First-principles data

Calculations on Ruddlesden-Popper Ba2ZrO4 (space group I4/mmm) with HSE06 hybrid DFT yield a formation energy per atom of -3.20 eV/atom.

With r2SCAN meta-GGA, we obtain for Hf₅Al₃N (space group P6₃/mcm, hexagonal) a formation energy per atom of -0.74 eV/atom.

Experiment gives NbB2 (P6/mmm) a formation enthalpy of -246.9 kJ/mol (hexagonal). With r2SCAN meta-GGA, we obtain for hexagonal niobium diboride a formation energy per atom of -0.75 eV/atom.

Calculations on Hf₂GeSb₃ (space group P-4m2, tetragonal) with r2SCAN meta-GGA yield a formation energy per atom of -0.49 eV/atom.

Calculations on SiSe (space group Cmc21) with r²SCANh yield a formation energy per atom of -0.36 eV/atom.

Calculations on CaSn₂O₄ (space group Imma, orthorhombic) with r2SCAN meta-GGA yield a formation energy per atom of -2.07 eV/atom.

Calculations on MoGeSi (space group P4/nmm, tetragonal) with r2SCAN meta-GGA yield a formation energy per atom of -0.27 eV/atom.

With r²SCAN+U, we obtain for ScV₂O₆ (space group P-1, triclinic) a formation energy per atom of -2.81 eV/atom.

As measured, In2Te3 (β, F-43m) has a formation enthalpy of -199 kJ/mol. Calculations on diindium tritelluride (In₂Te₃) (space group P-3m1, trigonal) with HSE06+D3 yield a formation energy per atom of -0.32 eV/atom.

With r2SCAN meta-GGA, we obtain for Sc₃Se₃S (space group Cm, monoclinic) a formation energy per atom of -2.03 eV/atom.

With r2SCAN meta-GGA, we obtain for Au₃Cd₇ (space group C2/m, monoclinic) (treated as non-magnetic) a formation energy per atom of -0.13 eV/atom.

With r2SCAN meta-GGA, we obtain for scandium zirconate (Sc₄Zr₃O₁₂) (space group R3, rhombohedral) a formation energy per atom of -3.79 eV/atom.